DFT results

trigonal Co5S6Ti (P-31m) was studied in PBEsol+SOC (remark: doubtful: it includes the strain energy of another functional's geometry), where its alloy formation enthalpy from the P63/mmc parent compounds TiS and CoS equals 25.27 meV per atom.

Within PET-OMAD-S (machine-learned potential), monoclinic B3O6P (C2) is found to have an average volume per atom of 10.4 Å^3/atom.

Within r2SCAN meta-GGA, SnS2 (P21) is found to have an average volume per atom of 30.0 Å^3/atom.

Within DD-r2SCANH, LiNbO3-type MgTiO3 (R3c) (+2% biaxial strain in the (10-10) plane) is found to have a calculated band gap Eg of 5.82 eV. Measurements on unstrained MgTiO3 (R-3) find a band gap of 3.7 eV (298 K).

Within r2SCAN meta-GGA, rhombohedral Ge3Sn2 (R3m) is found to have an average volume per atom of 27.6 Å^3/atom.

VNb (P4/nmm) was studied in HSE06 hybrid DFT, where its calculated band gap Eg equals 0.00 eV.

Within r2SCAN meta-GGA, orthorhombic Ba2Bi3 (Immm) (+2% (001) biaxial strain) is found to have a d_max from Ba to its first coordination shell of 3.736 angstrom and a lattice strain Δd/d0 of the (001) planes of -0.903 %.

monoclinic In2S4Te (C2/m) (-0.75% (001) biaxial strain) was studied in r2SCAN+D3(BJ) (remark: without LO-TO splitting), where its maximum zone-center phonon frequency (no LO-TO splitting) equals 355 cm-1.

tetragonal Ag2BaO2 (I4_1/amd) was studied in HSE06 hybrid DFT, where its heat of formation equals -1.13 eV/atom.

cubic InPdRhZn (F-43m) (in the unit cell of CdRhPdZn) was studied in r2SCAN meta-GGA (remark: without LO-TO splitting), where its maximum zone-center phonon frequency (no LO-TO splitting) equals 194 cm-1.

CsNaZnS2 (I-4m2) was studied in r2SCAN meta-GGA, where its electron effective mass equals 0.28 m₀.

orthorhombic Ag2GeTe3 (Cmc2_1) was studied in DFT (PBEsol), where its VRH shear modulus G equals 14.45 GPa, its E_VRH equals 39.36 GPa, its Hill-averaged Poisson ratio equals 0.362, its aggregate compressional wave velocity VP equals 3.301 km/s, its S-wave velocity of the polycrystalline material equals 1.535 km/s and its Debye temperature from elastic wave velocities equals 165.1 K.